{"compound": "Y6In2O", "space_group": "Fm-3m", "system": "neutral Y vacancy, 36-atom cell", "method": "r²SCAN", "average outward displacement of the defect's nearest neighbors [Å]": 0.113, "displacement d_max of the most displaced host atom [Å]": 0.165}
{"compound": "Pt2AgSe3", "space_group": "P-3m1, #164", "method": "HSE", "electron effective mass m* [m_e]": 0.24}
{"compound": "ScInAl", "system": "(11-20)-oriented slab, about 14 Å thick", "method": "HSE", "electronic DOS in a window of about ±0.2 eV centered on the Fermi energy [states/eV per atom]": 0.360}
{"compound": "NbW4Mo5", "space_group": "P4/mmm", "method": "PET-MAD-S 1.6 (machine-learned potential)", "minimum optical phonon frequency ω_min at the Γ point (imaginary modes negative) [1/cm]": 49.27}
{"compound": "Ir2CoZn(100) surface", "space_group": "I-4m2, #119", "system": "5.5 Å film", "method": "GGA-PBEsol", "magnetic moment [μB/atom]": 0.41}
{"compound": "Y4Sb3Bi", "space_group": "Pm-3m, #221", "system": "As_{Bi} center, 1 in 4", "method": "r²SCAN+D3(BJ)-ATM", "energy of substitution [eV]": -1.25}
{"compound": "Sc3Ir2Cu", "space_group": "Cmmm, #65", "method": "DFT-LDA", "electronic DOS in a window of about ±0.4 eV centered on the Fermi energy [states/eV per atom]": 0.534}
{"compound": "InAl2As3(110) surface", "space_group": "Cmc21, #36", "system": "12.3 Å film", "method": "HSE12s", "computed Eg [eV]": 2.04}
{"compound": "ordered Cd0.4Zn0.6S0.4Se0.6", "space_group": "Imm2, #44", "system": "In_{Zn} center (next to 2 S and 2 Se), 1 in 9", "method": "r²SCAN", "unit-cell edge length a [Å]": 4.108, "lattice constant b [Å]": 4.071, "c-axis length [Å]": 29.09, "average distance from the dopant site to its 4 nearest neighbors [Å]": 2.688, "ΔV_atom/V_atom [%]": 2.863}
{"compound": "CoPdNi3(11-20) surface", "space_group": "R3m, #160", "system": "6.3 Å film", "method": "r²SCAN", "avg. NN distance rNN [Å]": 2.392, "slab thickness d between the centres of the outermost atoms [Å]": 5.560, "closest atom–atom distance [Å]": 2.295}
{"compound": "CoPdAs6", "space_group": "C2/m, #12", "system": "neutral V_{Pd} center, 32-atom cell, from the pure elements", "method": "HSE", "remark": "doubtful: it includes the strain energy of another functional's geometry", "E_f [eV]": 2.49}
{"compound": "ordered PbHf0.75Ti0.25O3", "space_group": "Pm, #6", "method": "GAM", "computed largest energy gap near the Fermi level [eV]": 2.865, "computed electronic gap between occupied and empty levels [eV]": 2.865}
{"compound": "rutile GeO2", "space_group": "P42/mnm, #136", "system": "Rh_{Ge} center, 1 in 16", "method": "SevenNet-0 (machine-learned potential)", "energy of substitution [eV]": 3.55}
{"compound": "CsLiPbSe2(100) surface", "space_group": "C2/m, #12", "system": "7.6 Å film", "method": "r²SCAN+rVV10", "electron affinity (EA) [eV]": 2.36}
{"compound": "Sn5Ge8Si", "space_group": "Cm", "system": "In substituting for Sn (site 2 of 5), 1 in 15", "method": "HSE", "energy of substitution [eV]": 0.44}
{"compound": "LaZrPd2Sb2", "system": "(11-20)-oriented slab, about 9 Å thick (on the ordered crystal's own axes)", "method": "GGA-PBEsol", "electronic DOS in a window of about ±0.2 eV centered on the Fermi energy [states/eV per atom]": 0.741}
{"compound": "ScMoO4F", "space_group": "C2/m, #12", "method": "r²SCANh", "computed largest energy gap near the Fermi level [eV]": 5.093, "computed electronic gap between occupied and empty levels [eV]": 5.093}
{"compound": "SrRhAs", "space_group": "P63/mmc, #194", "system": "neutral V_{As} center, 24-atom cell", "method": "r²SCAN", "electronic DOS in a window of about ±0.4 eV centered on the Fermi energy [states/eV per atom]": 0.691}
{"compound": "Cr6CoRu", "space_group": "Pm-3, #200", "method": "optB88-vdW", "electronic DOS in a window of about ±0.4 eV centered on the Fermi energy [states/eV per atom]": 1.369}
{"compound": "PdFe3CuNi2", "space_group": "P1, #1", "method": "EAM (force field)", "incompressibility [GPa]": 143}
{"compound": "NiNb2S4TeSe", "space_group": "P-1, #2", "method": "r²SCAN+D3(BJ)", "mean atomic volume [Å³/atom]": 20.5}
{"compound": "Sn4SeSTe2", "space_group": "Pm", "method": "GGA-PBEsol", "remark": "doubtful", "static k value": 61.0}
{"compound": "Y6AsSb5", "space_group": "C2/m", "system": "(010) surface, 12.8 Å film", "method": "HSE", "computed Eg [eV]": 0.00}
{"compound": "Ti2VSn(110) surface", "space_group": "P4/mmm, #123", "system": "7.0 Å film", "method": "HSE03", "remark": "doubtful: it includes the strain energy of another functional's geometry", "specific surface energy [J/m²]": 1.76}